Simulation summary

Formula & Symmetry & Case & Method & Result \\
\hline
Fe2Co2Al7 & C2/m & (010) facet, d_slab = 3.7 Å & PET-OMat-S (machine-learned potential) & surface energy per unit area 2.04 J m-2 \\
cobalt monosilicide & Pnma & (100) facet, d_slab = 7.9 Å & DFT-PBEsol & net spin moment 0.25 μB/atom \\